First-principles data

r2SCAN+U run on CoFeHTeO6 (Pc, #7) finished: largest atomic magnetic moment = 3.99 Bohr magnetons, μ_0M_s = 0.23 T, ferromagnetic stabilization energy relative to the lowest competing magnetic order = -31.5 meV per magnetic atom
HSE run on CsRbV2H6 (P-6m2) finished: computed lowest direct bandgap = 3.67 eV, density = 3.14 g/cc